According to DFT-r2SCAN, Ba3LaTa4Ir4 in #107 has a density of 10.74 g/cm³, a mean distance to the nearest neighbour of 2.890 Å, a lattice constant a of 6.442 Å, a lattice constant c of 15.23 Å and a mean distance from the La site to its 14 nearest neighbours of 3.628 Å.
According to DFT-r2SCAN, L12 TiPt3 (+1% strain applied along the [001] axis) has a density of 17.39 g/cm³, a mean distance to the nearest neighbour of 2.763 Å, a shortest distance from Ti to its first shell of neighbours of 2.763 Å, a longest distance from Ti to its first shell of neighbours of 2.782 Å and a mean transverse strain of -0.345 %.
At the DFT-PBEsol level, DyCu2Ga2 in #139 shows a density of 8.505 g/cm³, a mean distance to the nearest neighbour of 2.556 Å, a lattice constant a of 4.135 Å, a lattice constant c of 9.799 Å and a mean distance from the Ga site to its 5 nearest neighbours of 2.412 Å.
At the DFT-r2SCAN level, LaSc6AlN8 in #12 shows a density of 4.710 g/cm³, a mean distance to the nearest neighbour of 2.154 Å, a lattice constant a of 10.25 Å, a lattice constant b of 4.636 Å, a lattice constant c of 9.036 Å and a β of the conventional cell of 115.9 °.
According to DFT-r2SCAN, HfPtNi2Al4 in #160 has a density of 8.501 g/cm³, a mean distance to the nearest neighbour of 2.488 Å, a lattice constant a of 4.147 Å, a lattice constant c of 23.56 Å and a mean distance from the Hf site to its 14 nearest neighbours of 2.945 Å.
According to DFT-r2SCAN, Mg2ScWO6 in #146 (R3 configuration, 12% heteroatomic pairs) has a density of 5.329 g/cm³, a mean distance to the nearest neighbour of 1.942 Å, a lattice constant a of 5.230 Å and a lattice constant c of 29.48 Å.
At the r²SCAN+rVV10 level, NiTa2Se6 in #12 shows a density of 7.553 g/cm³, a mean distance to the nearest neighbour of 2.447 Å, a lattice constant a of 12.65 Å, a lattice constant b of 3.391 Å, a lattice constant c of 10.41 Å and a β of the conventional cell of 118.3 °.
According to DFT-r2SCAN, Ir2HgGa in #221 has a density of 17.41 g/cm³, a mean distance to the nearest neighbour of 2.637 Å and a lattice constant a of 6.298 Å.
At the DFT-r2SCAN level, Ta3WB4 in P-1 shows a density of 14.52 g/cm³, a mean distance to the nearest neighbour of 2.123 Å, a lattice constant a of 5.569 Å, a lattice constant b of 5.572 Å and a lattice constant c of 6.515 Å.
At the DFT-r2SCAN level, Ir2CoAl4 in P4/mmm shows a density of 9.110 g/cm³, a mean distance to the nearest neighbour of 2.534 Å, a lattice constant a of 4.168 Å, a lattice constant c of 5.783 Å and a mean distance from the Ir site to its 8 nearest neighbours of 2.537 Å.
According to r²SCAN+rVV10, GeSc2Te4 in #166 has a density of 5.121 g/cm³, a mean distance to the nearest neighbour of 2.805 Å, a lattice constant a of 3.922 Å, a lattice constant c of 49.15 Å and a shortest distance from Sc to another atom of 2.793 Å.
According to DFT-r2SCAN, MgY3Al2 in #123 has a density of 3.868 g/cm³, a mean distance to the nearest neighbour of 3.149 Å, a lattice constant a of 3.651 Å, a lattice constant c of 11.11 Å and a mean distance from the Al site to its 8 nearest neighbours of 3.140 Å.